Calculated properties

According to r2SCAN+rVV10, the reaction [C2H3O2]* + Hf(MeCp)2Me(OMe) → Me* + [C2H3O2]Hf(MeCp)2(OMe) (Hf(MeCp)2Me(OMe) = methoxo(methyl)bis(methylcyclopentadienyl)hafnium) at a full inhibitor layer of acetic acid (bound by AcOH + NH2* → C2H3O2* + NH3; 4.3 per nm²) on non-crystalline Si3N4 with 4.3 surface NH2 and 4.3 surface NH per square nanometer (1.16 nm² cell) (remark: an unconfirmed saddle; one patch of a glass that a learned potential made; the slab has a lower form) has a Hf–O distance between the reacting atoms in the transition state of 2.82 Å, a C–Si distance between the reacting atoms in the transition state of 1.92 Å, a Hf–C distance between the reacting atoms in the transition state of 2.74 Å and an O–Si distance between the reacting atoms in the transition state of 2.42 Å.

According to r2SCAN+rVV10, the reaction [CH2O]* + Hf(NEtMe)4 → NEtMe* + [CH2O]Hf(NEtMe)3* (Hf(NEtMe)4 = tetrakis(ethylmethylamido)hafnium) at a full inhibitor layer of trimethoxy(propyl)silane (bound by Si(nPr)(OMe)3 → SiC5H13O2* + CH2O* + ½ H2; 2.0 per nm²) on bare W(110) slab (1.48 nm² cell) (remark: other bonds change too) has a Hf–O distance between the reacting atoms in the transition state of 2.16 Å, a Hf–N distance between the reacting atoms in the transition state of 2.81 Å and a N–W distance between the reacting atoms in the transition state of 2.49 Å.

According to r2SCAN+rVV10, the reaction [C5H7O2]* + Hf(MeCp)2Me(OMe) → Me* + [C5H7O2]Hf(MeCp)2(OMe)* (Hf(MeCp)2Me(OMe) = methoxo(methyl)bis(methylcyclopentadienyl)hafnium) at a full inhibitor layer of acetylacetone (enol) (bound by Hacac + OH* → C5H7O2* + H2O; 3.3 per nm²), less one molecule per cell, on amorphous HfO2 with 6.7 OH per nm² (1.19 nm² cell) (remark: one patch of a glass that a learned potential made) has a reacting Hf-O distance at the transition state (shorter of two) of 2.14 Å, a larger reactive Hf-O separation at the transition state of 3.95 Å, a reacting C-Hf distance at the transition state (shorter of two) of 2.54 Å and a larger reactive C-Hf separation at the transition state of 2.66 Å.